Simulation summary

formula & symmetry & functional & enthalpy of formation [eV/atom] \\
\hline
rhombohedral ordered AlP$_{0.6}$As$_{0.2}$Sb$_{0.2}$ & R3m & PBEsol & -0.41 \\